{"formula": "Si", "case": "interstitial C atom, charge -1, spin 1/2, about Cs symmetry, nucleus: C with 3 Si at 1.76 to 1.81 Å, part of the defect, 1.76 Å from the atom with the most spin", "xc": "PBEsol on HSE06 geometries", "∫(ρ↑ − ρ↓) dV over the atom's Voronoi cell [electrons]": 0.010}